Computed values

[PBE] NiFeB2, thin film exposing the (010) face, around 7 Å in thickness, indices relative to the ordered structure's axes, outermost Fe exchanged for Pd: net magnetic moment μ = 0.1 μB/atom
[LDA] Pd, thin film exposing the (111) face, roughly 11 Å in thickness, outermost Pd sites occupied by Ni: net magnetic moment μ = 0.5 μB/atom
[PBE] L10 NiPd (P4/mmm): net magnetic moment μ = 0.6 μB/atom
[rev-vdW-DF2] FeCuI4 (#10), two-dimensional crystal, N = 2 layers: net magnetic moment μ = 0.8 μB/atom
[LDA+U] CdCl2-type CoCl2 (R-3m), sheet, 1 layer: net magnetic moment μ = 1.0 μB/atom
[PBEsol] CoFe (#221): net magnetic moment μ = 2.2 μB/atom; vs expt.: saturation moment per atom 2.35 μB (CuZn type, 0 K, ordered state)
[LDA] LaNdBr4 (#12): net magnetic moment μ = 0.7 μB/atom
[PBE] ilmenite-type TiNiO3(10-11) slab, 8.4 Å slab: net magnetic moment μ = 0.4 μB/atom